DFT results

We ran r2SCAN on Cu2MgMnS4 (No. 121) and found that its ρλ along the worst axis is 48.0 ×10⁻¹⁶ Ω m² and its charge-current spin polarization Pj is 100 %.
We ran r2SCAN on Ti4C3S (P63/mmc) and found that its L* (CIELAB colour) is 71, its color coordinate a* is 4, its b* value is -2 and its C* (CIELAB color) is 4.
We ran r2SCAN on Zr6Al7 (No. 166) and found that its K0 is 116 GPa.
When Ba8InGa2 (Imm2) is calculated with r2SCAN, the ρλ along the worst axis is 94.6 ×10⁻¹⁶ Ω m² and the charge-current spin polarization Pj is 71 %.
When Ni5Sn (No. 12) is calculated with r2SCAN, the 11 component of the elastic stiffness tensor in Voigt notation is 280 GPa, the 12 component of the elastic stiffness tensor in Voigt notation is 163 GPa, the 13 component of the elastic stiffness tensor in Voigt notation is 130 GPa, the 22 component of the elastic stiffness tensor in Voigt notation is 254 GPa, the 23 component of the elastic stiffness tensor in Voigt notation is 153 GPa and the 33 component of the elastic stiffness tensor in Voigt notation is 270 GPa.
We ran r2SCAN on Na6(SO4)2IF (Fm-3m) and found that its sodium electric field gradient (Vzz) is -0.48 ×10²¹ V/m², its Na quadrupolar asymmetry parameter ηQ is 0.00, its unsigned quadrupole coupling constant (QCC) of Na is 1.21 MHz, its highest pure quadrupole resonance frequency of sodium is 0.604 MHz, its sulfur electric field gradient (Vzz) is 0.00 ×10²¹ V/m² and its iodine electric field gradient (Vzz) is 0.00 ×10²¹ V/m².
When Sr3P2 (Ia-3) is calculated with r²SCAN+rVV10, the average Bader charge of Sr is 1.41 e and the average Bader charge of P is -2.12 e.
We ran r2SCAN on Ba8Fe3N8 (No. 12) and found that its magnetic moment per atom is 0.00 μ_B/atom.